Calculated properties

rev-vdW-DF2 gives HCl adsorbed on Al-terminated RuAl(100) precovered with 5.6 Cl per nm² (1.07 nm² cell) (remark: an adsorbed state may be short-lived; the search may have missed a lower arrangement of the layer) a d(Cl_ads–Al_surf), shortest of 2.44 Å and a length of the Cl–H bond in the adsorbed state of 1.41 Å.